Calculations on the reaction Ru(tmm)(CO)3 → Ru(tmm)(CO)2* + CO* (Ru(tmm)(CO)3 = tricarbonyl(trimethylenemethane)ruthenium) at a full inhibitor layer of butylamine (bound by BuNH2 → C4H10N* + ½ H2; 5.6 per nm²) on TiN (100), bare (in-plane cell area 1.78 nm², pressure of the gas 10 Pa) with transition-state theory on r²SCAN+rVV10 (remark: not checked against measurements; from a constrained structure, not a true saddle; its electronic state is in doubt; with estimated vibrations) yield a log10 of the attempt frequency for reaction from the adsorbed state in s⁻¹ at 250 °C of 11.3 and a log10 of the surface reaction rate constant relative to the adsorbed state, k in s⁻¹, T = 250 °C of -25.2.
With ωB97M-V//r²SCAN+rVV10, we obtain for the reaction ZrCl* + F* + HCl(g) → ZrCl2* + HF(g) at a top Zr atom (originally bonded to already come out onto the surface, 6.4 Å from its site, and has 6 F) on fluorinated monoclinic ZrO2(-111), with 18.0 F per nm² (in a rebuilt form of the surface, 1.33 nm² cell) (remark: not checked against measurements; the surface has many rebuilt forms, and lower ones may exist; the surface is metastable, as it has a lower form) a reaction energy of the ligand's uptake of 0.26 eV.
Calculations on the transition state of oxygen in-diffusion at the (111) surface of rhodium (10.6 at./nm² of adsorbed O (6 per simulation cell), path linking the weakest-bound atom's most stable surface and subsurface (to 2.15 Å depth) sites, others as surface spectators) with rev-vdW-DF2 (remark: the saddle leads to a state with a displaced host atom) yield a z(O) − z(top atoms of clean surface) of 0.46 angstrom, a shortest O–Rh distance of 1.93 angstrom, a distance between O and its nearest O neighbour in the adsorbed layer of 2.59 angstrom and an O Bader charge of -0.77 e.
Calculations on Pd_S point defect in suspended monolayer 2H-WS2 with HSE06 (remark: a hybrid suits the metal reservoir poorly; a lower bound, as the guest's own compounds aren't counted; not checked against measurements) yield a neutral dopant formation energy in W-rich conditions with fcc Pd as the dopant reference of 1.09 eV and a neutral dopant formation energy in S-rich conditions with fcc Pd as the dopant reference of 2.47 eV.